Q: What does r2SCAN meta-GGA give for Sr₂AsBr (R-3m) ((0001) in-plane biaxial strain of +2.4%)?
A: The lowest optical phonon at the zone centre (negative if imaginary) is 61.40 cm⁻¹, the mean electronic relative permittivity is 5.060 and the long-wavelength refractive index (mean over directions) is 2.249.

Task: estimate the SOGGA result for Ga$_2$In$_2$PAs$_3$ (No. 156).
Answer: formation energy -0.17 eV/atom

Task: estimate the HISS result for HfZr5Rh4Cu2 (I4mm) (+3% biaxial strain in the (110) plane).
Answer: calculated band gap 0.00 eV

Q: What does GGA-PBEsol give for ScCuSe$_2$ (No. 123)?
A: The formation energy is -0.95 eV/atom.

Task: estimate the r2SCAN meta-GGA result for Au$_3$Ni (No. 194).
Answer: volume 15.8 Å³/atom

Q: What does GGA-PBEsol give for Sn$_4$S$_5$ (No. 87) (-1.2% (110) biaxial strain)?
A: The lowest optical phonon at the zone centre (negative if imaginary) is 72.62 cm⁻¹.

Task: estimate the HISS result for AgAu$_3$ (No. 25).
Answer: volume 17.6 Å³/atom

Q: What does PBEsol+DMFT give for Al$_2$Fe$_5$ (No. 166)?
A: The largest lasting moment of a d shell in the paramagnet is 2.208 μB and the largest instantaneous moment of a d shell is 2.538 μB.

Task: estimate the r2SCAN meta-GGA result for BaLaZnNbO6 (P1).
Answer: static dielectric constant 38.9

Task: estimate the BEEF-vdW result for AgNiMg$_2$ (No. 225).
Answer: density of states within about 0.2 eV of the Fermi level 0.446 states/eV per atom, mean Fermi velocity 7.862 10⁵ m/s, shear modulus (Hill average) 28.99 GPa, Young's modulus (Hill average) 76.52 GPa, elastic constant C11 87.92 GPa and elastic constant C12 62.25 GPa

Task: estimate the LDA (VWN)+SOC result for ZnCdPt$_2$ (No. 123).
Answer: density of states within about 0.2 eV of the Fermi level 0.227 states/eV per atom and mean Fermi velocity 10.48 10⁵ m/s

Q: What does B3PW91 give for TlMgNaF$_4$ (No. 107)?
A: The calculated band gap is 5.25 eV.

Task: estimate the r2SCAN meta-GGA result for HfGeO4 (Cmmm).
Answer: longest distance from O to its first shell of neighbours 2.090 Å

Task: estimate the GGA-PBEsol result for IrCoV$_2$La (No. 63) (remark: without LO-TO splitting).
Answer: highest zone-center phonon 334 cm-1

Q: What does r2SCAN meta-GGA give for SrCaCu2Si2 (P4mm)?
A: The resistivity times mean free path, ρλ (along c) is 91.18 10⁻¹⁶ Ω m².

Q: What does TASK give for SnSi$_5$C$_6$ (No. 156)?
A: The hole mass (harmonic mean over directions) is 0.585 m_e.

Q: What does PET-MAD-S 1.6 (machine-learned potential) give for CsFr$_2$H$_3$ (No. 139)?
A: The elastic constant C44 is 6.74 GPa, the Poisson's ratio (Hill average) is 0.254, the longitudinal speed of sound in a polycrystal is 2.117 km/s, the transverse speed of sound in a polycrystal is 1.216 km/s and the elastic Debye temperature is 125.7 K.

Q: What does PET-OMAD-S (machine-learned potential) give for Hf$_4$C$_3$O (No. 65)?
A: The bulk modulus is 229 GPa.

Task: estimate the GGA-PBEsol result for In2Ga3As3Bi2 (R3m).
Answer: density of states within about 0.2 eV of the Fermi level 0.127 states/eV per atom

Q: What does mBEEF give for B$_5$N$_3$P$_2$ (No. 44)?
A: The electron effective mass is 0.41 m_e.

Q: What does N12 give for PtK$_2$S$_2$ (No. 36)?
A: The calculated band gap is 1.42 eV.

Task: estimate the r2SCAN meta-GGA result for Ni$_2$PtSi$_4$ (No. 166) (at 6 GPa).
Answer: change in volume -3.033 %

Task: estimate the DFT-LDA result for As$_4$Se$_7$ (No. 2) (remark: doubtful: it includes the strain energy of another functional's geometry).
Answer: formation energy 0.08 eV/atom

Q: What does BEEF-vdW give for GaSrP (No. 156)?
A: The elastic Debye temperature is 279.5 K.

Q: What does HSE06 hybrid DFT give for Cr$_2$Ti$_2$C$_3$ (No. 12)?
A: The volume is 10.2 Å³/atom.

Task: estimate the PET-MAD-S 1.6 (machine-learned potential) result for BAl$_5$N$_4$P$_2$ (No. 156).
Answer: elastic constant C44 80.86 GPa, Poisson's ratio (Hill average) 0.249, Vickers hardness (empirical estimate) 14.14 GPa, longitudinal speed of sound in a polycrystal 9.643 km/s, transverse speed of sound in a polycrystal 5.571 km/s and elastic Debye temperature 802.2 K

Q: What does r²SCAN+D4 give for KGaPH (P3m1)?
A: The formation energy is -0.49 eV/atom.

Q: What does N12 give for TaFeO$_4$ (No. 22)?
A: The largest spin moment on one atom is 3.515 μB.
Experiment gives TaFeO4 (P42/mnm) an ordered moment of 2.96 μB (for Fe, 77 K).

Q: What does GGA-PBEsol give for Cu$_2$SrO$_3$ (No. 59) (-1% axial strain in the [001] direction)?
A: The lowest optical phonon at the zone centre (negative if imaginary) is 33.01 cm⁻¹.

Q: What does PET-OMat-S (machine-learned potential) give for Ga$_3$In$_3$N$_5$As (No. 156) (remark: without LO-TO splitting)?
A: The highest zone-center phonon is 680 cm-1.

Task: estimate the r²SCAN+rVV10 result for Al5As4Sb (I-4) (remark: doubtful: it includes the strain energy of another functional's geometry).
Answer: formation energy -0.52 eV/atom

Q: What does Hartree-Fock+SOC give for Rb2CuAuC4 (Pmmm) (at 1 GPa) (remark: doubtful: the step to a band edge, which was taken from another method's bands, may not hold here)?
A: The calculated band gap is 9.20 eV.